Simulation summary

PBE predicts that HfZr3S8 (C2/c) has a directionally averaged hole effective mass (harmonic mean) of 0.332 m₀. PBE+D3(BJ) gives MgZn$_3$O$_4$ (#156) ((0001)-plane biaxial strain: -3.6%) a directionally averaged hole effective mass (harmonic mean) of 0.719 m₀. PBEsol gives K2SnBr6 (P21/c) (remark: doubtful) a directionally averaged hole effective mass (harmonic mean) of 2.120 m₀. rev-vdW-DF2 gives ScGe2SbS5 (P3m1) a directionally averaged hole effective mass (harmonic mean) of 0.783 m₀. PW91 gives ScInO$_3$ (#155) a directionally averaged hole effective mass (harmonic mean) of 1.426 m₀. PBE gives GaAl3N4 (P-43m) (+3.6% shear strain between [001] and [110]) a directionally averaged hole effective mass (harmonic mean) of 0.670 m₀. GLLB-SC predicts that K6ZnTe4 (P63mc) has a directionally averaged hole effective mass (harmonic mean) of 1.132 m₀. PBEsol predicts that Ge2SeTe (P3m1) (remark: doubtful) has a directionally averaged hole effective mass (harmonic mean) of 0.092 m₀. PBE gives rhombohedral Ba1 Hf2 O6 Sr1 (R3m, No. 160) (in the BaSrTi$_2$O$_6$ lattice) a directionally averaged hole effective mass (harmonic mean) of 1.161 m₀. GFN1-xTB (tight binding) gives SnSi$_7$C$_8$ (#156) ((0001)-plane biaxial strain: -2.4%) a directionally averaged hole effective mass (harmonic mean) of 1.218 m₀, an elastic strain energy of 21.37 meV atom⁻¹ and an average in-plane stress (σ$_{xx}$ + σ$_{yy}$)/2 (tensile > 0) of -12.84 GPa. LDA gives W3MoSe6Te2 (Pmm2) a directionally averaged hole effective mass (harmonic mean) of 0.983 m₀. LDA predicts that SnO (#36) (pressure: 2 GPa) (remark: doubtful) has a directionally averaged hole effective mass (harmonic mean) of 0.793 m₀. PBE+D3(BJ) predicts that Se (P3121) (+1.5% biaxial strain in the (0001) plane) has a directionally averaged hole effective mass (harmonic mean) of 0.250 m₀. In the lab, unstrained Se (trigonal, P3121) shows a hole mass of 1.4 m_e (density-of-states). r2SCAN predicts that KLaZr2O6 (I-42m) (-3.6% biaxial strain in the (001) plane, other dimensions held) has a directionally averaged hole effective mass (harmonic mean) of 1.250 m₀, an elastic strain energy of 46.42 meV atom⁻¹ and an average in-plane stress (σ$_{xx}$ + σ$_{yy}$)/2 (tensile > 0) of -15.75 GPa. RPBE predicts that SrCaTiO$_4$ (#107) (-3% biaxial (001) strain at constant perpendicular cell length) has a directionally averaged hole effective mass (harmonic mean) of 1.473 m₀. PBE predicts that LaOH (#70) (pressure: 9 GPa) has a directionally averaged hole effective mass (harmonic mean) of 1.121 m₀. r2SCAN+D3(BJ) predicts that Mg$_3$H$_4$O$_5$ (#164) has a directionally averaged hole effective mass (harmonic mean) of 1.276 m₀. LDA gives MgZnGe$_2$O$_6$ (#146) (+1.2% strain applied along the [11-20] axis) (remark: doubtful) a directionally averaged hole effective mass (harmonic mean) of 2.422 m₀. optB86b-vdW gives In$_3$AlGa$_2$P$_6$ (#157) ((0001)-plane biaxial strain: -2%) a directionally averaged hole effective mass (harmonic mean) of 0.259 m₀. PBE+D3(BJ) predicts that Ag$_4$FCl$_3$ (#123) ((110)-plane biaxial strain: -1%) has a directionally averaged hole effective mass (harmonic mean) of 0.673 m₀. PBEsol+D3(BJ) predicts that InGaS$_2$ (#187) has a directionally averaged hole effective mass (harmonic mean) of 0.282 m₀. PBE predicts that SnGeSe$_2$ (#26) ([100] axis strained by +2%, remaining dimensions unchanged) has a directionally averaged hole effective mass (harmonic mean) of 0.388 m₀. r2SCAN gives BaF6Sn (R-3) (remark: doubtful) a directionally averaged hole effective mass (harmonic mean) of 6.155 m₀. PBEsol predicts that GaAl$_3$As$_3$Sb (#25) has a directionally averaged hole effective mass (harmonic mean) of 0.171 m₀, a polycrystalline shear modulus in the Voigt-Reuss-Hill approximation of 36.53 GPa, a Hill-averaged Young's modulus of 92.49 GPa, a Hill-averaged Poisson ratio of 0.266 and a Vickers hardness predicted by an empirical model of 5.516 GPa.